DFT results

formula  case  method  remark  solution energy (taking up monoclinic ZrO2 and giving off monoclinic HfO2) [eV per Zr]
free-standing (001) slab of polar orthorhombic (Pca21) HfO2 with 6 cation layers  polar axis c, 1×2 cell, with 2 × (OH⁻ added on the positive face and H⁺ added on the negative face), doped with 1 Zr for Hf per 52 Å² cell, dopants in the middle layers  LDA on r2SCAN+rVV10 geometries  not checked against measurements  -0.031